Computed values

r²SCAN on r²SCAN+rVV10 geometries gives a C atom (in CH3O3S, which has no bond to the surface; bonded to 3 H and S) of reacted MeSO3H (split into CH3O3S (with no bond to the surface) and H (on O)) on O-terminated TiN(111) (1 ML of O on the sites of the next N layer, with H on one third of the O atoms) (at a coverage of 1.08/nm²) (remark: an idealized termination; other products may be lower) a net Bader charge of the carbon atom in the ground state of -0.21 e.
PBEsol + spin-orbit coupling + Landauer transport gives the Σ13 (510)[001] symmetric tilt grain boundary in CsCl-type IrAl (remark: the same calculation in r2SCAN missed its lab check on pure metals' clean boundaries; the boundary changed form in its last relaxation) an AR of 6.76 fΩ m², an electron reflection coefficient R (mean) of 68.3 % and a Landauer G/A of 0.1011 ×10¹⁵ S/m².
r²SCAN+rVV10//rev-vdW-DF2 gives Rh(CH3C(O)CC(CH3)O)(acac) adsorbed on Al/Rh-terminated RhAl(110) (acac: acetylacetonate) (remark: the same calculation in rev-vdW-DF2 missed its lab check) a formation energy relative to Rh(s), CH4(g), H2O(g) and H2(g) of 10.46 eV.
r2SCAN meta-GGA gives polar orthorhombic (Pca21) ZrO2 with Se on 1.56% of the anion sites (zero external stress, Zr32O63Se periodic cell, one domain, index 1 for the long axis and 3 for the polar axis, pointing along P relative to fluorite) (remark: not checked against measurements) a piezoelectric modulus e33 of -1.53 C/m2, a piezoelectric modulus e31 of -2.00 C/m2, a piezoelectric modulus e32 of -1.98 C/m2, a piezoelectric modulus e15 of -0.33 C/m2 and a piezoelectric modulus e24 of 0.76 C/m2.
r²SCAN+rVV10 predicts that WCl6 adsorbed on α-quartz SiO2(0001) with 9.7 geminal silanols per nm² (coverage 0.70 per nm², intact) has a closest nonbonded contact between adsorbate Cl and surface H of 2.91 angstrom and a largest adsorption-induced change in W-Cl bond length of 0.005 angstrom.
rev-vdW-DF2 gives the reaction RuO(EtCp)* → Ru(EtCp)* + O* on Ru(10-11) (remark: this method missed its lab check) an intrinsic activation energy of the surface step, from the adsorbed reactant of 0.16 eV.
binary-encounter-Bethe (BEB) theory on Hartree-Fock orbitals with an ωB97M-V threshold predicts that gaseous SiMe2Cl (name: chlorodimethylsilicon) (remark: not checked against measurements) has a total electron-impact ionization cross section Q_ion(8 eV) of 0.0476 Å², a total electron-impact ionization cross section Q_ion(10 eV) of 0.385 Å², a total electron-impact ionization cross section Q_ion(12 eV) of 0.713 Å², a total electron-impact ionization cross section Q_ion(15 eV) of 1.83 Å², a total electron-impact ionization cross section Q_ion(20 eV) of 4.72 Å² and a total electron-impact ionization cross section Q_ion(30 eV) of 8.69 Å².
HSE06 hybrid DFT gives a C atom occupying a Hf lattice site in monoclinic hafnia (P21/c) (neutral charge state, relaxed off-site C, interstitial-vacancy-like configuration) a distance r(C–O) to the 7th nearest O (counting atoms neighbouring C or its site before relaxation) of 3.30 angstrom, a radial force constant for the 7th shortest C–O contact (counting O atoms neighbouring C or its unrelaxed site) of -0.7 eV/Å², a distance r(C–O) to the 8th nearest O (counting atoms neighbouring C or its site before relaxation) of 3.33 angstrom and a radial force constant for the 8th shortest C–O contact (counting O atoms neighbouring C or its unrelaxed site) of -0.6 eV/Å².
transition-state theory on RPBE with r²SCAN+rVV10's prefactor gives an adsorbed Ir monomer on clean NiSi(010) (Miller indices referred to the Pnma cell with shortest edge b) (remark: the same calculation in r2SCAN+rVV10 missed its lab check on barriers; the adatom is metastable, as it's lower once it enters or rearranges the surface; probably depends on the cell's size; the thin slab distorts; the surface is metastable, as it has a lower form) a single-path hopping rate in the second most favourable direction at 25 °C of 6.8e-37 s⁻¹, a single-path hopping rate in the second most favourable direction at 100 °C of 4.3e-27 s⁻¹, a single-path hopping rate in the second most favourable direction at 250 °C of 6.5e-16 s⁻¹ and a single-path hopping rate in the second most favourable direction at 400 °C of 1e-09 s⁻¹.
r²SCAN-D4//ωB97X-D3(BJ) predicts that the gas-phase dissociative ionization e⁻ + GaH(OiPr) → GaH + OiPr⁺ (rearranged) + 2 e⁻ (remark: not checked against measurements) has a thermodynamic energy threshold E_thr at 0 K of 8.17 eV.
scalar-relativistic r²SCAN gives the Sb–Os pair (neutral atoms, isolated) (lowest-energy state found, μ > 0 for Os(δ+) polarity) a dipole moment with the atoms 0.4 Å apart of 2.07 D, a dipole moment with the atoms 0.45 Å apart of 1.78 D, a dipole moment with the atoms 0.5 Å apart of 3.04 D, a dipole moment with the atoms 0.6 Å apart of -0.14 D, a dipole moment with the atoms 0.7 Å apart of -3.21 D and a dipole moment with the atoms 0.8 Å apart of -2.74 D.
ωB97M-V//ωB97X-D3(BJ) gives the gas-phase dissociation SiMe2(iPr)⁺ → SiMe(iPr) + CH3⁺ (remark: not checked against measurements) a ΔE_diss(0 K) of 6.40 eV.
ωB97M-V//ωB97X-D3(BJ) gives the gas-phase dissociation SnEtCl2⁺ → SnCl2 + C2H5⁺ (remark: not checked against measurements) a ΔE_diss(0 K) of 1.20 eV.
ωB97M-V/SMD//B3LYP-D4 gives the aqueous cleavage of the Sn-O bond of Sn(OH)3-OGa(OH)2(H2O) (a cluster model of an oxide of In, Ga, Zn or Sn, such as IGZO or ITO) by H2O2 (keeping its O-O bond) (3 further explicit waters, etchant at 1 mol/L, a path on which the metal first binds the new group) (remark: this method missed its lab check; includes the metal's uptake of water; the metal may hold too few waters; forms with a further bridge, which can be much lower, were left out) an electronic energy of the pre-reaction complex with respect to the separated reactants of -137.8 kJ mol⁻¹, an electronic energy of the first transition state (Sn-O bond formation) relative to the separated reactants of -86.5 kJ mol⁻¹, an electronic energy of the first intermediate (bond intact, new non-water ligand on the metal) relative to the separated reactants of -95.9 kJ mol⁻¹, an electronic energy change from the isolated reactants to transition state 2 (2 transfers of hydrogen) of -81.9 kJ mol⁻¹, an electronic energy, with respect to the isolated reactants, of the second intermediate with the bond unbroken and a new group other than H2O bound to the metal centre of -135.3 kJ mol⁻¹ and an E(TS3) − E(separated reactants) for the step with 2 H transfers of -77.4 kJ mol⁻¹.
r²SCAN+rVV10 predicts that one Na atom on free-standing monolayer 1H-MoS2 with two S vacancies, one in each face and as close as they can be (where it lands, in a periodic sheet of 79 atoms) has a HOMO energy referenced to vacuum at the atom-bearing face of -4.81 eV and an absolute LUMO level on the vacuum scale, atom side of -4.20 eV.
HSE06-D3(BJ)//r²SCAN+rVV10 gives the reaction Zn* + HCOOH(g) → Zn(HCOO)* + H* (on O) at a top Zn atom (originally bonded to 3 O) on bare wurtzite ZnO(10-10) (1.34 nm² cell) (remark: not checked against measurements) an energy change on ligand uptake of -2.33 eV.
optB88-vdW//rev-vdW-DF2 gives the reaction Ni(cyclo[CCHCHCHCH])* → Ni* + cyclo[CCHCHCHCH]* on Ni-terminated δ-Ni2Si(100) (axes b < a < c) (remark: this method puts whole depositions too far uphill) an energy change of the surface reaction, each species adsorbed on its own of 0.34 eV.
rev-vdW-DF2 predicts that an ordered monolayer of the thiol C11H24S (R-SH → RS* + H*, R = undecyl, H* on a surface anion) on clean (001) surface of monoclinic WO3 (3.69 molecules per square nanometre, with 2 in the computational cell) (remark: protons moved, so the layer isn't quite the equation's product) has a number of tail bonds in the gauche conformation of 0 per cell, a mean molecule–substrate bond count of 1 per molecule and an avg. bond length, adsorbate S to substrate W of 2.86 angstrom.
r²SCAN+rVV10 predicts that Ti-substituted Pca2₁ HfO2, 3.12% of cation sites (zero pressure, one Hf31TiO64 SQS) (remark: not checked against measurements) has an a-axis lattice constant of 5.226 angstrom, a lattice constant b of 5.008 angstrom and a unit-cell edge c of 5.036 angstrom.
rev-vdW-DF2 predicts that one iridium atom on free-standing monolayer 1H-TaS2 with one tantalum vacancy (remark: not checked against measurements; leaving the opening costs more) has a barrier to cross the sheet from its most stable binding site of 4.44 eV.
r²SCAN+rVV10//rev-vdW-DF2 predicts that the surface reaction SiI3N(C(CH3)(NCH3))(CH3)(ads) → SiI2N(C(CH3)(NCH3))(CH3)(ads) + I(ads) on RuSi(110) (CsCl structure type, Ru/Si termination) (remark: not checked against measurements; a lower, chelated state may have been missed) has an energy change of the surface reaction, each species adsorbed on its own of -2.21 eV.
LAK on r²SCAN geometries gives a Ga atom (neighbours O at 1.80, 1.84, 1.84 and 1.88 Å; nearest metal Ga at 2.95 Å; 2.62 Å from the defect) at interstitial H (charge 0; as H on metal; nearest metals Ga at 2.1 Å, Ga at 2.5 Å, In at 2.5 Å, Ga at 2.6 Å and Ga at 3.1 Å) in amorphous In-Ga oxide (In:Ga = 1:2) (remark: a learned potential made the glass; the isotropic part lacks core polarization; this form is never the stable one in HSE06) a ⁶⁹Ga isotropic hyperfine coupling constant of -22.8 MHz, a principal value of A(⁶⁹Ga) with the smallest magnitude of -22.0 MHz, an intermediate-magnitude ⁶⁹Ga A-tensor principal component of -22.9 MHz and a ⁶⁹Ga hyperfine principal value (largest in magnitude) of -23.4 MHz.
r²SCAN-D4//ωB97X-D3(BJ) gives gaseous HfI(NMe2) (name: (dimethylamido)iodohafnium) a ΔE_elec(triplet − singlet) of 0.22 eV.
r2SCAN meta-GGA predicts that a substitutional La impurity in cubic diamond (carbon) (q = +1) has a d_NN(La–C) of 1.90 angstrom, a La–C stretching force constant for the nearest C atom of 27.5 eV/Å², an interatomic distance r between La and its 2nd–4th closest C atoms of 2.04 angstrom and a La–C stretching force constant for the 2nd to 4th nearest C atoms of 22.4 eV/Å².
B3LYP-D4/C-PCM predicts that the first transition state in the aqueous cleavage of the Si-O bond of Si(OH)3-OAl(OH)3⁻ (a cluster model of a silicate of Al) by HF with H3O⁺ (3 further explicit waters, etchant at 1 mol/L, its parts already together, associative path; at this point: Si-F forms) has a Si–O(leaving group) distance of 1.614 angstrom, an unsigned wavenumber of the imaginary mode of 162 1/cm, a length of the forming Si–F bond of 2.135 angstrom and a ∠(forming bond, bond to LG) of 86 deg.
harmonic transition-state theory on optB88-vdW//rev-vdW-DF2 predicts that the reaction SiI2OCH3* → CH3O* + SiI2* on Si-terminated TaSi2(10-12) (remark: the same calculation in rev-vdW-DF2 missed its lab check on barriers) has a log10(k_1/s⁻¹), forward step, T = 200 °C of 10.3, a log10(k_1/s⁻¹), forward step, T = 300 °C of 10.7, a log10(k_1/s⁻¹), forward step, T = 400 °C of 11.0 and a log10 of the reverse reaction rate per site in s⁻¹ at unit coverages and 300 °C of 11.1.
PBE0-D3(BJ)//ωB97X-D3(BJ) gives gaseous TiCpH2 (name: (cyclopentadienyl)dihydridotitanium) (remark: not checked against measurements) an ionisation energy (vertical) of 7.47 eV, an IE_ad (rearranged cation structure) of 6.25 eV, a vertical electron affinity of 0.71 eV, an adiabatic electron affinity E_ea of 0.95 eV and an anion vertical detachment energy of 1.11 eV.
G0W0@r²SCAN + r²SCAN relaxation energies gives a B interstitial defect in InAl7N8 (Cm) (ordered alloy) (remark: a lower state may be missing; an unsure finite-size correction; the host's gap may be too narrow; not converged with the cell's size; not checked against measurements) a (3+/2+) defect level above the top of the valence band of 2.61 eV.
optB88-vdW//r²SCAN+rVV10 gives tetrakis(ethylmethylamido)hafnium adsorbed on a full inhibitor layer of acetic acid (bound by AcOH → C2H3O2* + ½ H2; 6.7 per nm²), less one molecule per cell, on clean Cu(111) (1.48 nm² surface unit cell) (remark: not checked against measurements) a molecular adsorption energy (negative if bound) of -0.98 eV.
PBE0-D3(BJ)//ωB97X-D3(BJ) predicts that the ionizing collision of an electron with a free CF3CH2I molecule producing CF3CH2 + I⁺ + 2e (parent molecule: 1,1,1-trifluoro-2-iodoethane) has a thermodynamic energy threshold E_thr at 0 K of 12.65 eV.
HISS gives a regular Si-Si bond with added S near the interface of SiO2 on Si(001) (model 3) (1.6 Å into the Si from interface 1) (remark: one site in one model; not checked against measurements) an E_b(S) at constant q = 0 (vs. free S atom, E_b > 0 means bound) of 3.39 eV, a binding energy E_b with respect to a free S atom (E_F at the Si VBM, E_b > 0 if bound) of 3.39 eV, a binding energy relative to an isolated S atom with the Fermi level at Si midgap (positive = bound) of 3.39 eV and a S binding energy with respect to the isolated atom, Fermi energy at the conduction-band edge of Si (positive if binding is favourable) of 3.39 eV.
r²SCAN+rVV10 gives BF3 adsorbed on Si(100)-(2×1), with one NH2 and one H on each dimer, and every NH2 on the same side of the row (coverage 0.85 per nm², intact) (remark: not checked against measurements) an adsorption energy, negative when adsorption is favourable of -1.45 eV.